r2SCAN+U run on PdCuO3 (space group C2/m) finished: theoretical density = 6.87 g/cm³, energy above the lowest-energy combination of other phases = -4 meV/atom
optB86b-vdW run on RuOCl4 (space group I4) finished: theoretical density = 3.04 g/cm³, energy above the lowest-energy combination of other phases = 81 meV/atom
r2SCAN+rVV10 run on RhTaGe (space group F-43m), (110) face finished: surface formation energy = 2.78 J m⁻²
r2SCAN meta-GGA run on Ir2Pt6BeSi3 (space group F-43m), (111) surface finished: surface formation energy = 1.86 J m⁻²
r2SCAN meta-GGA run on PtPdOs2Zr2Hf2Sb4 (space group C2) finished: theoretical density = 11.14 g/cm³, energy above the lowest-energy combination of other phases = 3 meV/atom, cohesive energy = 5.86 eV/atom
r2SCAN+U, quasi-harmonic to first order run on NiMgO2 (space group R-3m) finished: αV/3 (300 K, r2SCAN+U) = 10.0 10⁻⁶/K, mean linear thermal expansion coefficient from 300 to 1000 K calculated with r2SCAN+U = 11.9 10⁻⁶/K, average Grüneisen parameter at room temperature (r2SCAN+U) = 1.57, thermal pressure coefficient (∂P/∂T)_V at room temperature (r2SCAN+U) = 5.45 MPa/K
r2SCAN meta-GGA run on AgCu2TaTe4 (space group P-42m), temperature: 300 finished: r2SCAN Boltzmann-transport lattice thermal conductivity κl along the best-conducting direction at room temperature = 3.87 W m⁻¹ K⁻¹, direction-averaged phonon thermal conductivity of the isotopically pure crystal at room temperature from the Boltzmann transport equation with r2SCAN = 3.43 W m⁻¹ K⁻¹, fractional four-phonon contribution to the inverse lifetime of heat-carrying phonons at room temperature from Boltzmann transport theory at the r2SCAN level = 10.6 %, Λ50 at room temperature (phonon BTE, r2SCAN) = 90.5 nm, a-axis lattice thermal conductivity at room temperature (r2SCAN, phonon BTE) = 3.87 W m⁻¹ K⁻¹, b-axis lattice thermal conductivity at room temperature from the Boltzmann transport equation with r2SCAN = 3.87 W m⁻¹ K⁻¹
Boltzmann equation in r2SCAN+rVV10 run on VCuAgCsTe4 (space group Pna21), temperature: 300 finished: average κ_lat (r2SCAN+vdW, 300 K) = 0.39 W m⁻¹ K⁻¹, 300 K lattice thermal conductivity (LTC) in the lowest-κ direction from r2SCAN Boltzmann transport calculations = 0.25 W m⁻¹ K⁻¹, ratio of κL in the most conductive direction to that in the least conductive at room temperature (Boltzmann transport, r²SCAN) = 1.87, mean relative spectral width of the phonon modes at room temperature from Boltzmann transport theory at the r²SCAN level = 2.92 %, fractional contribution of intermode tunnelling to κph at room temperature from the phonon Boltzmann equation in r2SCAN = 21.31 %
r2SCAN meta-GGA run on ScHf3N4 (space group Cmmm) finished: computed electronic band gap = 0.00 eV
GGA-PBEsol run on TiTaRe2 (space group R-3m), (01-18) surface finished: work function Φ = 4.76 eV
r2SCAN+rVV10 run on SnTl2Te5 (space group I4/mcm) finished: rigidity modulus = 14 GPa, elastic modulus = 35 GPa
r2SCAN+U run on CrB4O6N (space group F-43m) finished: rigidity modulus = 185 GPa, elastic modulus = 452 GPa